MgCoNi₃O₈ [R3̄m], biaxially strained by +1.5% in the (112̄0) plane by DFT-PBEsol => cell volume per atom 10.2 A^3/atom
LiLa₂O₃H [Immm] by hybrid DFT (HSE06) => longest H–X distance (X = first-shell neighbor) 1.778 Å